Calculations on NH₂N* → NH₂* + N* on Ir(100) with rev-vdW-DF2 yield a N···N distance in the TS, breaking bond of 1.90 Å, a magnitude of the TS imaginary frequency with the slab atoms held fixed of 374 cm⁻¹, a transition-state net Bader charge of the adsorbate of -0.58 e and a zero-point energy correction to the forward activation energy of -0.05 eV.